Simulation summary

crystal & symmetry & system & method & remark & result \\
\hline
Pd2GeBi & Cm & - & PBE & - & density of states within about 0.2 eV of the Fermi energy 0.355 states/eV per atom \\
TlAl & Cmmm & - & PBE & - & density of states within about 0.2 eV of the Fermi energy 0.449 states/eV per atom; avg. Fermi velocity v_F 13.54 10⁵ m/s \\
SnAsGe₂ & Pmm2 & - & LDA & doubtful: the k-mesh, or the interpolation on it, may be too coarse & density of states within about 0.2 eV of the Fermi energy 0.388 states/eV per atom \\
WNbSe₂Te₂ & P-6m2 & - & LDA & - & density of states within about 0.2 eV of the Fermi energy 0.583 states/eV per atom \\
SnMnO₃ & R-3 & in the unit cell of CoMnO₃ & LDA & - & density of states within about 0.2 eV of the Fermi energy 0.522 states/eV per atom; spin polarisation near the Fermi level -91.51 %; largest local magnetic moment (spin contribution) 1.848 μB \\
Mo2VN3 & P-3m1 & at 1.5 GPa & PBE & - & density of states within about 0.2 eV of the Fermi energy 0.682 states/eV per atom \\
La₃Si₂ & P4/mbm & - & PBE & - & density of states within about 0.2 eV of the Fermi energy 1.117 states/eV per atom \\
V₂MoRu & Fm-3m & under 4.5 GPa & LDA (VWN)+SOC & - & density of states within about 0.2 eV of the Fermi energy 0.547 states/eV per atom \\